VW (P4/nmm) was studied in r2SCAN, where its ΔE_f equals -0.1 eV per atom. Within RPA@r²SCAN, hexagonal perovskite BaNiO3 is found to have a ΔE_f of -1.9 eV per atom. Within PET-OMat-S (machine-learned potential), NiPd3Pt4Sn4 (Cm) is found to have a ΔE_f of -0.4 eV per atom. Within MACE-MPA-0 (machine-learned potential), HfNi2As2 (P-3m1) is found to have a ΔE_f of -0.6 eV per atom.